Simulation summary

Crystal & Case & Theory & Remark & Gibbs energy change under standard-state conditions at 25 °C [kJ mol⁻¹] \\
\hline
aqueous conversion of [Sb(C6H4O7)(H2O)2]⁻ (roughly square pyramidal, singlet, ligand bound by 1 alcohol O and 2 carboxyl O) to [Sb(C6H5O7)(OH)]⁻ (seesaw, singlet, ligand bound by 1 alcohol O and 2 carboxyl O, protonated at carboxyl O) & balanced by liquid water; ligand, in any protonation state: citrate & r2SCAN-D4/SMD//B3LYP-D4 with no outer waters & not checked against measurements & -6.7 \\
aqueous conversion of [Ce(P2O7)(H2O)6]⁻ (square antiprismatic, doublet, ligand bound by 2 phosphoryl O) to [Ce(P2O7)(H2O)5]⁻ (dodecahedral, doublet, ligand bound by 3 phosphoryl O) & balanced by liquid water; ligand, in any protonation state: pyrophosphate & LC-ωPBE-D3(BJ)/SMD//B3LYP-D4 with no outer waters & not checked against measurements & 9.4 \\
aqueous conversion of [Ce(CO3)(H2O)7]⁺ (capped square antiprismatic, doublet, ligand bound by 2 O) to [Ce(HCO3)(OH)(H2O)5]⁺ (capped trigonal prismatic, doublet, ligand bound by 1 O, protonated at O) & balanced by liquid water; ligand, in any protonation state: carbonate & PBE0-D3(BJ)/SMD//B3LYP-D4 with no outer waters & not checked against measurements & 13.2 \\
aqueous conversion of [Co(C2O4)(OH)(H2O)3] (octahedral, singlet, ligand bound by 2 carboxyl O) to [Co(C2O4)(OH)(H2O)3] (octahedral, quintet, ligand bound by 2 carboxyl O) & ligand, in any protonation state: oxalate & LC-ωPBE-D3(BJ)/SMD//B3LYP-D4 with no outer waters & not checked against measurements & 28.1 \\
aqueous conversion of [Ba(C6H5O7)(OH)(H2O)6]²⁻ (distorted bicapped square antiprismatic, singlet, ligand bound by 1 alcohol OH and 2 carboxyl O, protonated at coordinated alcohol O) to [Ba(C6H5O7)(OH)(H2O)5]²⁻ (dodecahedral, singlet, ligand bound by 2 carboxyl O, protonated at alcohol O) & balanced by liquid water; ligand, in any protonation state: citrate & ωB97M-V/SMD//B3LYP-D4 with no outer waters & not checked against measurements & 4.7 \\
aqueous conversion of [As(C4H2O6)(OH)3]²⁻ (octahedral, singlet, ligand bound by 2 alcohol O and 1 carboxyl O) to [As(C4H3O6)(OH)4]²⁻ (octahedral, singlet, ligand bound by 1 alcohol O and 1 carboxyl O, protonated at alcohol O) & balanced by liquid water; ligand, in any protonation state: L-tartrate & r2SCAN-D4/SMD//B3LYP-D4 with no outer waters & not checked against measurements & 1.2 \\
aqueous conversion of [Ba(C6H6O7)(H2O)8] (bicapped square antiprismatic, singlet, ligand bound by 1 alcohol OH and 1 carboxyl O, protonated at carboxyl O and coordinated alcohol O) to [Ba(C6H6O7)(H2O)7] (capped square antiprismatic, singlet, ligand bound by 2 carboxyl O, protonated at alcohol O and carboxyl O) & balanced by liquid water; ligand, in any protonation state: citrate & ωB97M-V/SMD//B3LYP-D4 with 12 explicit outer waters and a learned potential's vibrations & not checked against measurements; unsure by about 10 kJ/mol & 13.0 \\
the aqueous conversion of [Zr(C9H6NO)(OH)(H2O)4]²⁺ (capped trigonal prismatic, singlet, ligand bound by 1 phenolic O and 1 ring N) to [Zr(C9H7NO)(OH)2(H2O)5]²⁺ (dodecahedral, singlet, ligand bound by 1 phenolic O, protonated at ring N) & balanced by liquid water; ligand, in any protonation state: 8-hydroxyquinolinate & ωB97M-V/SMD//B3LYP-D4 with 12 explicit outer waters and a learned potential's vibrations & not checked against measurements; unsure by about 10 kJ/mol & 21.0 \\